Compound & Symmetry & System & Theory & Remark & Result \\
\hline
ZnInGaO₄ & R3m, rhombohedral & substitutional Er on the Ga site, ordered structure, neutral defect, directionally averaged & PBEsol (partly with r²SCAN force constants) + T-matrix and Boltzmann transport & the same calculation in r2SCAN missed its lab check; the real, disordered material conducts heat much less well & threshold defect concentration (10% decrease in lattice thermal conductivity κ_lat, 300 K) 4.2e+19 cm^-3 \\
4H-SiC & - & substitutional Mo on the Si site, 4H polytype, quasi-cubic Si site, charge q = 0, spin moment 2 μB, isotropic average & r²SCAN + T-matrix and Boltzmann transport & this method missed its lab check; leaves out scattering by the defect's spin or reorientation & threshold defect concentration (10% decrease in lattice thermal conductivity κ_lat, 300 K) 1.6e+18 cm^-3; threshold defect concentration (50% decrease in lattice thermal conductivity κ_lat, 300 K) 5.1e+19 cm^-3 \\
Ge & - & interstitial C atom, charge state +1, 1 unpaired electron, free-carrier scattering neglected & r²SCAN + T-matrix and Boltzmann transport & this method missed its lab check on dopants that give free carriers; leaves out scattering by the defect's spin or reorientation; rough, as its electronic state depends on the k-points & threshold defect concentration (10% decrease in lattice thermal conductivity κ_lat, 300 K) 8.4e+18 cm^-3; threshold defect concentration (50% decrease in lattice thermal conductivity κ_lat, 300 K) 1.5e+20 cm^-3 \\
beta-Ga2O3 & C2/m & As on O's site, threefold (two tetrahedral Ga neighbors) O site, charge +1, no free-carrier scattering, averaged over directions & r²SCAN + T-matrix and Boltzmann transport & this method missed its lab check on dopants that give free carriers; the defect's scattering is probably a little low & threshold defect concentration (10% decrease in lattice thermal conductivity κ_lat, 300 K) 2.6e+19 cm^-3; threshold defect concentration (50% decrease in lattice thermal conductivity κ_lat, 300 K) 4.8e+20 cm^-3 \\
zinc-blende BP & F4̄3m, cubic & interstitial Mg atom, q = +2, without phonon-carrier scattering & r²SCAN + T-matrix and Boltzmann transport & this method missed its lab check on dopants that give free carriers & threshold defect concentration (10% decrease in lattice thermal conductivity κ_lat, 300 K) 7.1e+18 cm^-3; threshold defect concentration (50% decrease in lattice thermal conductivity κ_lat, 300 K) 1.1e+20 cm^-3 \\
Si & - & substitutional N impurity, neutral, off-center N, 1 unpaired electron & HSE06 (partly with r²SCAN force constants) + T-matrix and Boltzmann transport & the same calculation in r2SCAN missed its lab check; leaves out scattering by the defect's spin or reorientation; from a small supercell, whose images affect the defect strongly & threshold defect concentration (10% decrease in lattice thermal conductivity κ_lat, 300 K) 7.6e+18 cm^-3; threshold defect concentration (50% decrease in lattice thermal conductivity κ_lat, 300 K) 1.2e+20 cm^-3 \\
cubic diamond (C) & - & interstitial Zn atom, charge state -1, 1 unpaired electron, free-carrier scattering neglected & PBEsol (partly with r²SCAN force constants) + T-matrix and Boltzmann transport & the same calculation in r2SCAN missed its lab check on dopants that give free carriers; leaves out scattering by the defect's spin or reorientation; from a small supercell, whose images affect the defect strongly & threshold defect concentration (10% decrease in lattice thermal conductivity κ_lat, 300 K) 1e+18 cm^-3; threshold defect concentration (50% decrease in lattice thermal conductivity κ_lat, 300 K) 1.5e+19 cm^-3 \\
MgO & - & substitutional B on the Mg site, B relaxes away from the ideal site, net defect charge -1, phonon scattering by carriers not included & HSE06 (partly with r²SCAN force constants) + T-matrix and Boltzmann transport & the same calculation in r2SCAN missed its lab check on dopants that give free carriers; the defect's scattering is probably a little low & threshold defect concentration (10% decrease in lattice thermal conductivity κ_lat, 300 K) 1.8e+19 cm^-3; threshold defect concentration (50% decrease in lattice thermal conductivity κ_lat, 300 K) 2.7e+20 cm^-3 \\